Simulation summary

4H-SiC [P6_3mc, No. 186], vanadium substituting for Si, 4H polytype, charge -1, spin 1, on the quasi-cubic site of Si, about C3v symmetry, nucleus: C with 3 Si at 1.84 to 1.85 Å and 1 V at 2.03 Å, 2.03 Å from the atom with the most spin, mean of 3 alike by r²SCAN on HSE06 geometries (remark: in a test radical the isotropic part was over 25% off the all-electron value) -> isotropic ¹³C hyperfine coupling constant -10.8 MHz, dipolar ¹³C hyperfine coupling constant T (A∥ = a_iso + 2T) 0.30 MHz